DFT results

- argutite (germania), Mo_Ge defect, charge 0, spin 1, about D2h symmetry, nucleus: Ge with 6 O at 1.86 to 1.92 Å, 2.92 Å from the atom with the most spin, mean of 2 alike: r2SCAN on HSE06 geometries quadrupole coupling eQVzz/h of ⁷³Ge -20.7 MHz, net spin on the atom (in its Voronoi cell) 0.015 electrons
- alpha-Al2O3 (space group R-3c), Ga on Al's site next to Ge on Al's site, charge 0, spin 1/2, about C3 symmetry, nucleus: Ge with 6 O at 1.97 to 2.12 Å, part of the defect and with the most spin: r2SCAN on HSE06 geometries (remark: this charge is never the stable one) quadrupole coupling eQVzz/h of ⁷³Ge -11.5 MHz, net spin on the atom (in its Voronoi cell) 0.390 electrons